α-NaAlO2 (space group R-3m), +1% uniaxial strain along [1-100]; DFT-PBEsol; energy difference ΔE with respect to the unstrained lattice: 0.868 meV per atom; applied uniaxial stress (σ > 0 for tension): 2.921 GPa
SrC2N2S2 (space group C2/c), uniaxial strain ∥ [010]: -2.4%; DFT-PBE; energy difference ΔE with respect to the unstrained lattice: 0.873 meV per atom; applied uniaxial stress (σ > 0 for tension): -0.577 GPa
NiAl5 (space group C2/m), (001) biaxial strain, ε_∥ = +4.5%, ε_⊥ = 0; EAM (force field); energy difference ΔE with respect to the unstrained lattice: 33.77 meV per atom; average in-plane normal stress (+ tensile, − compressive): 7.390 GPa
In2TeS (space group Ima2), -2.4% biaxial strain in the (001) plane; PET-MAD-S 1.6 (machine-learned potential); energy difference ΔE with respect to the unstrained lattice: 4.680 meV per atom; average in-plane normal stress (+ tensile, − compressive): -1.052 GPa
Y2Sc2Al3N7 (space group R-3m), applied [1-100]–[0001] shear of +5.4%; PET-MAD-S 1.6 (machine-learned potential); energy difference ΔE with respect to the unstrained lattice: 13.97 meV per atom; shear component of the stress tensor: 7.594 GPa
ordered Ga0.5Al0.5N (space group P3m1), uniaxial strain ∥ [11-20]: -1%; DFT (LDA); energy difference ΔE with respect to the unstrained lattice: 1.180 meV per atom; applied uniaxial stress (σ > 0 for tension): -3.150 GPa
CaFCl (space group P4/nmm), -0.75% biaxial strain in the (001) plane; r2SCAN+D3(BJ); energy difference ΔE with respect to the unstrained lattice: 0.658 meV per atom; average in-plane normal stress (+ tensile, − compressive): -0.679 GPa
wurtzite BeO (space group P63mc), +1% biaxial strain in the (0001) plane, other dimensions held; DFT (LDA); energy difference ΔE with respect to the unstrained lattice: 2.429 meV per atom; average in-plane normal stress (+ tensile, − compressive): 5.734 GPa
GdRuNiSi2 (space group I-4m2), uniaxial strain ∥ [001]: +1.5%; SevenNet-l3i5 (machine-learned potential); energy difference ΔE with respect to the unstrained lattice: 1.361 meV per atom; applied uniaxial stress (σ > 0 for tension): 1.791 GPa
LaGa2 (space group P6/mmm), +1.5% biaxial strain in the (0001) plane, other dimensions held; PET-OMat-S (machine-learned potential); energy difference ΔE with respect to the unstrained lattice: 5.536 meV per atom; average in-plane normal stress (+ tensile, − compressive): 2.425 GPa
ScPb2TaO6 (space group Amm2), (001) biaxial strain, ε_∥ = +2%, ε_⊥ = 0; DFT-r2SCAN; energy difference ΔE with respect to the unstrained lattice: 10.51 meV per atom; average in-plane normal stress (+ tensile, − compressive): 5.779 GPa
PbCdBr4, freestanding sheet, +1% in-plane biaxial strain; PET-OMAD-S+D3(BJ) (machine-learned potential); energy difference ΔE with respect to the unstrained lattice: 0.798 meV per atom; average in-plane stress (tensile positive): 0.257 N/m
B1 ScN, applied [110]–[001] shear of +1.12%; PET-OMat-S (machine-learned potential); energy difference ΔE with respect to the unstrained lattice: 0.723 meV per atom; shear component of the stress tensor: 1.808 GPa
ordered In0.5Ga0.25Al0.25N (space group Pm), applied [001]–[010] shear of +5.4%; DFT-PBE; energy difference ΔE with respect to the unstrained lattice: 8.521 meV per atom; shear component of the stress tensor: 3.754 GPa
V3Se4 (space group C2/m), +2% biaxial strain in the (001) plane; PET-OMat-S (machine-learned potential); energy difference ΔE with respect to the unstrained lattice: 5.044 meV per atom; average in-plane normal stress (+ tensile, − compressive): 2.147 GPa
ordered MgGe0.5Si0.5O3 (space group R3), -1% equibiaxial strain in (0001); DFT-PBEsol; energy difference ΔE with respect to the unstrained lattice: 2.970 meV per atom; average in-plane normal stress (+ tensile, − compressive): -5.093 GPa
tetragonal PbTiO3 (space group P4mm), -1% biaxial strain in the (001) plane; PET-OMat-S (machine-learned potential) (remark: doubtful: it relaxed to a cell whose proportions differ from the given one's by over 8%); energy difference ΔE with respect to the unstrained lattice: 1.473 meV per atom; average in-plane normal stress (+ tensile, − compressive): -1.681 GPa
Fe3C2 (space group I4/mmm), +0.5% equibiaxial strain in (001); MACE-MPA-0 (machine-learned potential); energy difference ΔE with respect to the unstrained lattice: 0.493 meV per atom; average in-plane normal stress (+ tensile, − compressive): 1.660 GPa
In2AlN3 (space group Cmc2_1), +2.25% equibiaxial strain in (100); SevenNet-0 (machine-learned potential); energy difference ΔE with respect to the unstrained lattice: 12.43 meV per atom; average in-plane normal stress (+ tensile, − compressive): 6.167 GPa
BaNi2AsSb (space group I4mm), uniaxial strain ∥ [001]: +3%; MACE-MPA-0 (machine-learned potential); energy difference ΔE with respect to the unstrained lattice: 2.588 meV per atom; applied uniaxial stress (σ > 0 for tension): 1.244 GPa
Ti3MoAl8 (space group Amm2), uniaxial strain ∥ [100]: -0.75%; MACE-MPA-0 (machine-learned potential); energy difference ΔE with respect to the unstrained lattice: 0.274 meV per atom; applied uniaxial stress (σ > 0 for tension): -0.738 GPa
BaSr2Ti3O9 (space group Cmmm), +2% equibiaxial strain in (001); MACE-MPA-0 (machine-learned potential); energy difference ΔE with respect to the unstrained lattice: 9.802 meV per atom; average in-plane normal stress (+ tensile, − compressive): 6.013 GPa
Se (space group Pm-3m), +1.2% equibiaxial strain in (001); DFT-PBE (remark: doubtful); energy difference ΔE with respect to the unstrained lattice: 3.476 meV per atom
Hf3Nb2Cr3N8 (space group Pm), +3% equibiaxial strain in (100); CHGNet 0.3.0 (machine-learned potential); energy difference ΔE with respect to the unstrained lattice: 9.433 meV per atom; average in-plane normal stress (+ tensile, − compressive): 4.500 GPa
ordered SrHf0.5Ti0.5O3 (space group I4/m), (110) biaxial strain, ε_∥ = +3%, ε_⊥ = 0; PBEsol+U; energy difference ΔE with respect to the unstrained lattice: 28.98 meV per atom; average in-plane normal stress (+ tensile, − compressive): 11.19 GPa
beta-NaS (space group P6_3/mmc), +2% equibiaxial strain in (0001); DFT-PBEsol; energy difference ΔE with respect to the unstrained lattice: 3.837 meV per atom; average in-plane normal stress (+ tensile, − compressive): 1.371 GPa
Na4SnS4 (space group P-42_1c), uniaxial strain ∥ [110]: +1%; PET-OMAD-S (machine-learned potential); energy difference ΔE with respect to the unstrained lattice: 0.240 meV per atom; applied uniaxial stress (σ > 0 for tension): 0.322 GPa
orthorhombic CaTiO3, uniaxial strain ∥ [001]: -0.5%; rigid-ion Morse (force field); energy difference ΔE with respect to the unstrained lattice: 0.232 meV per atom; applied uniaxial stress (σ > 0 for tension): -1.292 GPa
PdN6H12O4 (space group C2/m), +2.4% equibiaxial strain in (001); r2SCAN+rVV10; energy difference ΔE with respect to the unstrained lattice: 0.741 meV per atom; average in-plane normal stress (+ tensile, − compressive): 1.026 GPa
ordered Hf0.25Zr0.25Ti0.5Se2 (space group Pmm2), applied [100]–[010] shear of +1.8%; GFN1-xTB (tight binding) (remark: doubtful: it relaxed to a cell whose proportions differ from the given one's by over 8%); energy difference ΔE with respect to the unstrained lattice: 0.537 meV per atom; shear component of the stress tensor: 0.398 GPa
Hg3Zn3S5Se (space group P3m1), (0001) biaxial strain, ε_∥ = +2%, ε_⊥ = 0; MACE-MPA-0+D3(BJ) (machine-learned potential); energy difference ΔE with respect to the unstrained lattice: 7.010 meV per atom; average in-plane normal stress (+ tensile, − compressive): 2.312 GPa
ordered BaZr0.5Ti0.5O3 (space group P4/mmm), uniaxial strain ∥ [001]: +0.8%; PET-OMAD-S (machine-learned potential); energy difference ΔE with respect to the unstrained lattice: 0.674 meV per atom; applied uniaxial stress (σ > 0 for tension): 1.980 GPa